Computed values

Calculations on a Zn atom (bonded to 4 O; 2.51 Å from the defect) at an O vacancy holding two H (charge +2; as one H on metal and a hydroxyl; the missing O was bonded to 4 Zn; nearest metals Zn at 2.1 Å, Zn at 2.2 Å, Zn at 2.3 Å, Zn at 2.8 Å and Zn at 3.7 Å) in amorphous Ga-Zn mixed oxide with a molar Ga-to-Zn ratio of 1:5 with r²SCAN (remark: such values missed their lab check; a learned potential made the glass) yield a QCC C_Q for Zn-67 of -34.5 MHz and a ηQ of 0.40.
With RPBE//r2SCAN+rVV10, we obtain for the reaction O-H* + AlMe2(OiPr) → O-AlMe(OiPr)* + CH4 (first ligand exchange) on amorphous Ta2O5 with a surface OH concentration of 4.7 per nm² (surface supercell of 1.27 nm²) (remark: r2SCAN+rVV10 missed its lab check on barriers; one patch of a glass that a learned potential made; the saddle covers only part of the step) an activation barrier from the adsorbed state of 0.45 eV, an energy of the transition state above the separated reactants of -0.55 eV and a reverse activation barrier measured from the adsorbed final state of 1.66 eV.
Calculations on La2Ni3 (Cmce) (r2SCAN structure, axes a < c < b) with r2SCAN + Boltzmann transport with a constant relaxation time (remark: this method missed its lab check on Hall coefficients for a constant mean free path; the mean Hall coefficient's sign depends on the scattering that is assumed) yield a weak-field ordinary Hall coefficient at 295 K with the magnetic field along the a axis of 1.31 ×10⁻¹⁰ m³/C, an ordinary low-field Hall coefficient RH for B ∥ b at 295 K (negative for electrons) of 4.32 ×10⁻¹⁰ m³/C, a weak-field ordinary Hall constant at 295 K for a c-axis field (positive if hole-like) of -1.18 ×10⁻¹⁰ m³/C and a low-field ordinary Hall constant at 295 K, averaged over field directions (positive if hole-like) of 1.49 ×10⁻¹⁰ m³/C.
With HSE06 at r2SCAN's lattice, we obtain for Te on Si's site next to interstitial C in diamond cubic Si (Fd-3m) (charge +2, C1 symmetry, local vibrational mode: the 3rd highest of 5, mostly of atoms other than the defect's C) a vibrational wavenumber in the harmonic approximation using a cell with 64 sites and a single k point of 569 1/cm.
With optB88-vdW//rev-vdW-DF2, we obtain for the reaction Co(iPr-dad)2(g) + 2 SiHCl3(g) → CoSi(s) + SiCl4(g) + 4 CH3CHCH2(g) + 4 HCN(g) + 2 H2(g) + 2 HCl(g) (iPr-dad: 1,4-diisopropyl-1,4-diazabutadiene) (remark: this method missed its lab check, putting depositions too far uphill) an electronic energy of reaction of 8.55 eV, a ΔG_rxn (200 °C, each gas at 1 bar) of -0.11 eV, a ΔG_rxn (300 °C, each gas at 1 bar) of -1.69 eV and a ΔG_rxn (400 °C, each gas at 1 bar) of -3.26 eV.
With binary-encounter-Bethe (BEB) theory on Hartree-Fock orbitals with an ωB97M-V threshold, we obtain for gaseous P(OH)3 (name: trihydroxyphosphine) (remark: not checked against measurements) a total electron impact ionisation cross-section at 70 eV of 7.72 Å², a total electron impact ionisation cross-section at 100 eV of 7.87 Å², a total electron impact ionisation cross-section at 200 eV of 6.68 Å², a total electron impact ionisation cross-section at 500 eV of 4.13 Å² and a total electron impact ionisation cross-section at 1000 eV of 2.56 Å².
With r2SCAN with semicore states, we obtain for an O atom (bonded to 2 Ga and 2 Zn at 1.92 to 2.24 Å) in amorphous Ga-Zn mixed oxide with a molar Ga-to-Zn ratio of 1:2 (sample 1, generated by quenching, no defect introduced) (remark: such values missed their lab check; a learned potential made the glass) a ¹⁷O C_Q of -3.19 MHz.
Calculations on a P4mm PbTiO3(001) ferroelectric capacitor with SrO-terminated SrRuO3(001) top and bottom electrodes in short circuit (17-cation-layer film, TiO2 termination, biaxial epitaxial strain of -3%, SrRuO3 (cubic perovskite) strained to the film lattice, abrupt monodomain model, polarization pointing from the first layer to the last) with r2SCAN+rVV10 (remark: not checked against measurements) yield a DOS at the Fermi level in cation layer 13 of 0.0018 per eV per cation, a DOS at the Fermi level in cation layer 14 of 0.0032 per eV per cation, a DOS at the Fermi level in cation layer 15 of 0.39 per eV per cation, a DOS at the Fermi level in cation layer 16 of 0.0065 per eV per cation and a DOS at the Fermi level in cation layer 17 of 0.62 per eV per cation.
Calculations on the reaction Ga-O + H2 → Ga-H + H-O of one molecule with one Ga-O bond in InGaZnO4 in the amorphous state (at one 2.11 Å bond picked as typical, with the attacked Ga bonded to 5 O, and the leaving O to 1 Zn, 2 In and 1 Ga at angles of 98°, 110° and 139° to the bond) with PBE0-D3(BJ) on r2SCAN+rVV10 geometries (remark: the same calculation in r2SCAN+rVV10 missed its lab check on reaction energies; a learned potential made the glass; other bonds change too; the search is unsure in glasses with a metal; reducing the cations instead may be far more favourable) yield an energy of reaction from the separated gas molecule and glass, negative when energetically favored of 0.98 eV.
Calculations on CH2CH(a) → C2H2(a) + H(a) on the Ir(211) facet with rev-vdW-DF2 (remark: this method missed its lab check) yield an intrinsic activation energy of the surface step, from the adsorbed reactant of 0.60 eV.
With HSE06 on r2SCAN geometries, we obtain for an O atom (bonded to 3 Ga; 3.01 Å from the defect) at interstitial H (charge -1; as a hydroxyl; nearest metals Ga at 2.4 Å, Ga at 2.4 Å, Zn at 2.9 Å, Ga at 2.9 Å and Ga at 3.3 Å) in amorphous Ga-Zn oxide (Ga:Zn = 5:1) (remark: such values missed their lab check; a learned potential made the glass; metals trap two of the electrons, and in HSE06 such forms are almost never as stable as charge +1) a ¹⁷O C_Q of -5.85 MHz.
Calculations on the aqueous conversion of [NbO(NO3)(OH)2(H2O)2] (distorted octahedral, singlet, ligand bound by 1 O) to [NbO(NO3)(OH)2(H2O)2] (pentagonal bipyramidal, singlet, ligand bound by 2 O) (ligand, in any protonation state: nitrate) with PBE0-D3(BJ)/SMD//B3LYP-D4 with no outer waters (remark: not checked against measurements) yield a standard Gibbs free energy change at 25 °C of 18.9 kJ mol⁻¹.
Calculations on an isolated neutral In–In atom pair (lowest-lying state found, unrestricted orbitals) with scalar-relativistic Hartree-Fock (remark: unlike r2SCAN's) yield a Nα − Nβ at R = 0.5 Å of 2.
Calculations on Cr at the Ga position in β-Ga2O3 (charge +1, spin 1, on the Ga site with 6 O at a mean 2.00 Å, about Cs symmetry, nucleus: O with 2 Ga at 1.86 to 2.01 Å and 1 Cr at 1.88 Å, 1.88 Å from the atom with the most spin, mean of 2 alike) with r2SCAN on HSE06 geometries yield a ¹⁷O nuclear quadrupole coupling e²Qq/h of 3.78 MHz and a Voronoi spin population of the atom of 0.006 electrons.
With HSE06 (relaxed in HSE06), we obtain for a single H2O inserted into amorphous In-Ga-Zn oxide (1:1:4 cation ratio) as an intact molecule or an OH pair (at a site beside a void where it rests at charge 0 as two hydroxyls, with O bonded to Zn at 2.06 Å, Zn at 2.14 Å, In at 2.20 Å, and O bonded to Zn at 2.06 Å, In at 2.20 Å, Fermi level at the conduction band minimum, against water vapour) (remark: a learned potential made the glass; not checked against measurements, and a related check on crystals missed; without dispersion; one site in one model) a formation energy of the defect in the 0 charge state of -1.12 eV.
With rev-vdW-DF2, we obtain for MoCl4 adsorbed on Mo(110) precovered with 7.1 NH per nm² (1.12 nm² cell) (remark: this method missed its lab check on clean surfaces; the layer rearranges into a higher form than its reference, and a lower one may exist; it may split as it lands; the layer has a lower arrangement that the search missed; the search may have missed a lower arrangement of the layer) an energy of adsorption (negative = exothermic) of -4.90 eV.